DFT results

| compound | case | method | remark | binding energy offset of the hafnium 4f7/2 photoemission peak from the substrate's own peak [eV] | initial-state Hf 4f7/2 chemical shift referenced to the substrate signal [eV] | Hf 4f7/2 core-level shift from the substrate line (final-state part only) [eV] |
|---|---|---|---|---|---|---|
| hydroxylated (-111) surface of monoclinic HfO2 (2.3 terminal OH/nm², 2.3 bridging OH/nm², 2.3 H2O/nm²) | surface Hf atom (bonded to 7 O; 2.0 Å below the adsorbate-free surface's top heavy atom) beside intact adsorbed Hf(NEtMe)4, θ = 0.76 nm⁻² | r2SCAN ΔSCF on r2SCAN+rVV10 geometries | its lab check passed, but had no case like this; at best metastable, as a reacted form is lower; a bond of the surface opens; less sure for a transition metal in a compound | 0.23 | 0.13 | 0.10 |